DFT results

Al(CH3CH(CH2)CH3)Cl adsorbed on Al-terminated RuAl(100) | optB88-vdW//rev-vdW-DF2 (remark: the same calculation in rev-vdW-DF2 missed its lab check) | formation energy relative to Al(s), CH₄(g), HCl(g) and H₂(g): 0.19 eV
hydroxylated m-HfO₂(-111) with terminal and bridging OH coverages of 2.3 and 2.3 nm⁻², Cl atom (bonded to Mo, and to Hf of the surface; Cl-Mo 2.46 Å, Cl-surface Hf 2.72 Å) of intact adsorbed MoOCl4, 0.76 nm⁻² coverage | HSE06 ΔSCF on r2SCAN+rVV10 geometries (remark: not checked against measurements; partly dissociated, with a bond stretched by over 18%; a bond of the surface opens) | ΔEB(Cl 2p3/2) relative to Mo-bonded Cl in MoOCl₄ gas: -1.99 eV
amorphous Al₂O₃ network, one He atom, site of lowest insertion energy in one supercell, nearest atom of the unperturbed glass 2.52 Å from its center, tightest contact He–Al 2.58 Å | r2SCAN+rVV10 (remark: not checked against measurements; a learned potential made the glass) | binding energy of the dissolved species in the host (free gas as zero, negative if bound): 0.09 eV | vibrational zero-point contribution to the solution energy E_sol: 0.04 eV
gas-phase reaction [LuCl3]2 → 2 LuCl3 | PBE0-D3(BJ) (remark: not checked against measurements) | enthalpy of dissociation at 298 K: 217.5 kJ/mol | reaction entropy at a temperature of 298 K and a pressure of 1 bar: 173 J/(mol K)
F-adsorbed Ge(100) (θ = 15.6 F/nm², clean starting surface: p(2×2), buckled dimers), removal of one surface atom as GeF2(g), 1.28 nm² surface cell | RPBE//r2SCAN+rVV10 (remark: not checked against measurements; a rebuilt layer, which a real surface needn't reach; an upper bound) | E_rem, lowest value among the sites found, any ligands sourced from the surface: -0.09 eV
CpH adsorbed on Ru(0001), with a full layer of H in fcc hollows, adsorbed as the whole molecule, 0.99 per square nanometre | vdW-DF2 (remark: not checked against measurements) | adsorption energy E_ads (negative = exothermic): -0.41 eV
bare Mo(110), reaction TaCl5 → TaCl4* + Cl* at a full inhibitor layer of (dimethylamino)trimethylsilane (bound by SiMe3(NMe2) → SiC5H14N* + ½ H2; 2.0 per nm²), less one molecule per cell,, 1.54 nm² cell | r2SCAN+rVV10 | Bader charge of the reacting Mo atom at the transition state: 0.07 e | Bader charge of the reacting Ta atom at the transition state: 1.65 e | Bader charge of the reacting Cl atom at the transition state: -0.67 e
the reaction CHCHCHC* → CCHCHC* + H* on Ir(211) | harmonic transition-state theory on r2SCAN+rVV10//rev-vdW-DF2 (remark: the same calculation in rev-vdW-DF2 missed its lab check on barriers; the barrier may be far too high, as the path may not begin at the reactant's lowest pose) | log10 of the forward rate constant in s⁻¹ at 200 °C: 7.8 | log10 of the forward rate constant in s⁻¹ at 300 °C: 8.8 | log10 of the forward rate constant in s⁻¹ at 400 °C: 9.5 | log₁₀(k_−1/s⁻¹), reverse step, per site with θ = 1 for each reacting adsorbate, T = 300 °C: 6.6
4H-SiC (P63mc), O on C's site next to a vacancy of Si, 4H polytype, charge -2, on the Si site with 4 C at 1.88 to 1.89 Å and the C site with 4 Si at 1.88 to 1.90 Å, atom: Si with 1 O at 1.83 Å and 3 C at 1.85 to 1.87 Å, 1.8 Å from the defect | PBEsol ΔSCF on r2SCAN geometries (remark: such values missed their lab check; the frozen core may make Si's shifts 10 to 20% too large) | silicon 2p core-electron binding energy minus its value at the same site in the defect-free lattice: 0.42 eV | Si 2p core-level binding energy shift relative to the average over Si sites in the perfect crystal: 0.40 eV
rutile GeO2 (P42/mnm), vacancy of O, charge 0 | r²SCAN (remark: such values missed their lab check) | Ge 2p binding-energy shift from the defect-free crystal in the initial-state approximation (average of 2 atoms 1.8 Å from the defect center): -0.23 eV | Ge 2p binding energy shift relative to defect-free bulk in the initial-state approximation (single atom 2.1 Å from the defect centre): 0.35 eV | O 1s binding energy shift relative to defect-free bulk in the initial-state approximation (single atom 2.5 Å from the defect centre): -0.31 eV | O 1s binding-energy shift from the defect-free crystal in the initial-state approximation (average of 4 atoms 2.6 Å from the defect center): 0.31 eV | O 1s binding-energy shift from the defect-free crystal in the initial-state approximation (average of 4 atoms 2.7 Å from the defect center): -0.03 eV | O 1s binding-energy shift from the defect-free crystal in the initial-state approximation (average of 2 atoms 2.9 Å from the defect center): -0.04 eV
freestanding ZrO₂ membrane with (101) faces and 8 cation layers, derived from the centrosymmetric Pbcn polymorph, hkl in the 5.0 × 5.6 × 5.2 Å cell setting, 2 H₂O/41 Å² adsorbed on each face | r2SCAN on r2SCAN+rVV10 geometries (remark: not checked against measurements; the Pbcn crystal isn't quite a minimum; it may have no barrier to the lower form; only metastable) | E_form from bulk monoclinic P21/c and free molecular H₂O at 0 K: 184.7 meV per cation
Si(111) covered by 1 ML F (one per top Si atom), etch step (*Si)3Si• + CF4(g) → (*Si)3SiF + CF3(g) (the dangling bond taking F from CF4), 1.15 nm² surface cell | transition-state theory on RPBE//r2SCAN+rVV10 (remark: r2SCAN+rVV10 missed its lab check on barriers; semilocal DFT tends to lower or remove radicals' barriers) | log10(rate/s⁻¹) per free site, from the gas at 1 Torr and 25 °C: -15.7 | log10(rate/s⁻¹) per free site, from the gas at 1 Torr and 250 °C: -7.4 | log10(rate/s⁻¹) per free site, from the gas at 1 Torr and 600 °C: -2.8